NaBa3IrO6 [R-3c] by r2SCAN → density 6.80 g cm⁻³, energy above the convex hull of competing phases -66 meV/atom, cohesive energy E_c 5.10 eV atom⁻¹
Ruddlesden-Popper Ba₂ZrS₄ by r2SCAN+rVV10 → density 4.23 g cm⁻³, energy above the convex hull of competing phases -2 meV/atom, cohesive energy E_c 5.50 eV atom⁻¹
ScTaO4 [I41md] by r2SCAN → density 6.76 g cm⁻³, energy above the convex hull of competing phases 28 meV/atom, cohesive energy E_c 7.34 eV atom⁻¹
Sr₂MgAg₂ [P4/mbm] by r2SCAN → density 4.63 g cm⁻³, energy above the convex hull of competing phases 30 meV/atom, cohesive energy E_c 2.43 eV atom⁻¹, DOS at E_F 0.63 per eV per atom
MgAl₁₀O₁₆ [R3m] by r2SCAN → density 3.64 g cm⁻³, energy above the convex hull of competing phases 30 meV/atom, cohesive energy E_c 6.34 eV atom⁻¹
LaMgSi₂ [I4₁/amd] by r2SCAN → density 4.21 g cm⁻³, energy above the convex hull of competing phases -32 meV/atom, cohesive energy E_c 4.37 eV atom⁻¹, DOS at E_F 0.22 per eV per atom
ScFePd₆ [Fm-3m] by r2SCAN → density 10.20 g cm⁻³, energy above the convex hull of competing phases 24 meV/atom, cohesive energy E_c 4.65 eV atom⁻¹, DOS at E_F 0.49 per eV per atom
Zr12Al8N3 [R32] by r2SCAN → density 5.55 g cm⁻³, energy above the convex hull of competing phases 87 meV/atom, cohesive energy E_c 5.67 eV atom⁻¹, DOS at E_F 0.60 per eV per atom